Simulation summary

crystal; symmetry; case; functional; ionization potential (IP) [eV]
trigonal AlHSiSr; P3m1, No. 156; (112̄0) surface plane; r²SCAN+rVV10; 4.2